Relaxed structures from a DFT study of the gas-phase protolysis Al(CH3CH(CH3)O)(CH3)2 + CH3SH → Al(CH3S)(CH3)2 + CH3CH(CH3)OH

They can include metastable forms and fragments. Learned potentials proposed many of the starting structures.

The products' complex (1 Al, 6 C, 17 H, 1 O and 1 S atoms, singlet), relaxed in ωB97X-D3(BJ):
26
pbc="F F F"
Al 0.879 0.98 -0.171
C 2.376 -0.18 -0.668
H 2.14 -0.82 -1.535
H 3.268 0.411 -0.937
H 2.675 -0.848 0.159
C 0.793 1.883 1.57
H -0.164 2.415 1.722
H 0.935 1.206 2.43
H 1.587 2.647 1.639
C -2.641 -1.409 0.712
H -3.332 -0.674 0.269
H -2.498 -2.235 -0.002
H -3.116 -1.81 1.62
C -1.308 -0.77 1.063
H -1.46 0.069 1.762
C -0.3 -1.746 1.641
H 0.654 -1.244 1.86
H -0.687 -2.169 2.58
H -0.11 -2.567 0.934
O -0.709 -0.223 -0.147
C 0.514 1.275 -3.273
H 1.607 1.303 -3.375
H 0.192 0.225 -3.229
H 0.068 1.738 -4.165
S -0.025 2.213 -1.811
H -1.337 0.33 -0.648

The reactants' complex (1 Al, 6 C, 17 H, 1 O and 1 S atoms, singlet), relaxed in ωB97X-D3(BJ):
26
pbc="F F F"
Al 1.1 0.694 0.282
C 1.733 0.16 2.062
H 1.444 0.905 2.824
H 1.322 -0.808 2.396
H 2.833 0.081 2.099
C 1.981 2.094 -0.768
H 3.065 1.919 -0.88
H 1.552 2.199 -1.779
H 1.869 3.078 -0.279
C -2.948 0.574 0.404
H -2.923 1.673 0.452
H -3.185 0.284 -0.633
H -3.753 0.211 1.063
C -1.593 -0.001 0.809
H -1.395 0.292 1.861
C -1.589 -1.53 0.746
H -0.63 -1.932 1.112
H -2.39 -1.962 1.366
H -1.74 -1.865 -0.295
O -0.598 0.537 -0.033
C 0.873 -0.868 -2.57
H 0.771 -1.753 -3.21
H -0.102 -0.472 -2.259
H 1.43 -0.09 -3.108
S 1.855 -1.265 -1.108
H 1.016 -2.155 -0.556
